Simulation summary

r²SCAN+U+rVV10 run on Ni2O2·H2O in No. 2 finished: energy of formation = -1.09 eV per atom
r²SCAN+U run on ScTiOsO6 in P312 finished: energy of formation = -2.64 eV per atom
DFT-r2SCAN run on ErHfZnSi2 in No. 129 finished: energy of formation = -0.52 eV per atom
DFT-r2SCAN run on LiNbFeCoP2 in No. 115 finished: energy of formation = -0.69 eV per atom
DFT-r2SCAN run on Ti2NbAl2 in No. 31 finished: energy of formation = -0.38 eV per atom
DFT-r2SCAN run on Ag3VO4 in No. 220, no spin finished: energy of formation = -1.10 eV per atom
DFT-r2SCAN run on SrW2Ni in No. 11 finished: energy of formation = 0.07 eV per atom
revTPSS run on Hf2Fe3Co in No. 194 finished: energy of formation = -0.33 eV per atom
r²SCAN+U run on Ni3VO5 in R-3m finished: energy of formation = -1.63 eV per atom
r²SCAN+U+rVV10 run on Rb7Mn2I11 in No. 15 finished: energy of formation = -1.43 eV per atom
r²SCAN+rVV10 run on SrZr2VN5 in No. 62 finished: energy of formation = -1.63 eV per atom
DFT-r2SCAN run on Ca3TeSe2 in No. 164 finished: energy of formation = -2.17 eV per atom